a-Si₀.₇₁P₀.₁₈Li₀.₁₁Ox; r2SCAN+rVV10 (remark: a learned potential made the glass); harmonic specific heat at 500 K: 1.00 J/g·K; harmonic specific heat at 600 K: 1.07 J/g·K
amorphous silicon magnesium oxynitride (Si₀.₆₉Mg₀.₃₁O₁.₁₂₇N₀.₃₇₆); r2SCAN+rVV10 (remark: a learned potential made the glass); harmonic specific heat at 100 K: 0.249 J/g·K; harmonic specific heat at 150 K: 0.415 J/g·K; harmonic specific heat at 200 K: 0.556 J/g·K; harmonic specific heat at 250 K: 0.672 J/g·K; harmonic specific heat at 300 K: 0.767 J/g·K; harmonic specific heat at 400 K: 0.907 J/g·K
amorphous Si90H10 at 2.199 g/cm³; r2SCAN+rVV10 (remark: a learned potential made the glass); harmonic specific heat at 500 K: 0.872 J/g·K; harmonic specific heat at 600 K: 0.897 J/g·K
a-La₀.₂₇Te₀.₇₃Ox; r2SCAN+rVV10 (remark: a learned potential made the glass); harmonic specific heat at 500 K: 0.405 J/g·K; harmonic specific heat at 600 K: 0.416 J/g·K
a-Hf₀.₃₁Zr₀.₂₉La₀.₂₁Ti₀.₁₉Ox; r2SCAN+rVV10 (remark: a learned potential made the glass); harmonic specific heat at 100 K: 0.154 J/g·K; harmonic specific heat at 150 K: 0.232 J/g·K; harmonic specific heat at 200 K: 0.292 J/g·K; harmonic specific heat at 250 K: 0.336 J/g·K; harmonic specific heat at 300 K: 0.368 J/g·K; harmonic specific heat at 400 K: 0.409 J/g·K
amorphous Fe59B29Sc12; r2SCAN (remark: a learned potential made the glass); harmonic specific heat at 500 K: 0.556 J/g·K; harmonic specific heat at 600 K: 0.569 J/g·K
a-Hf₀.₆₉Al₀.₁₈Ti₀.₁₃Ox; r2SCAN+rVV10 (remark: a learned potential made the glass); harmonic specific heat at 500 K: 0.387 J/g·K; harmonic specific heat at 600 K: 0.402 J/g·K
amorphous silicon-carbon (67 at.% Si and 33 at.% C, mass density 2.599 g cm⁻³); r2SCAN+rVV10 (remark: a learned potential made the glass); harmonic specific heat at 500 K: 0.935 J/g·K; harmonic specific heat at 600 K: 0.978 J/g·K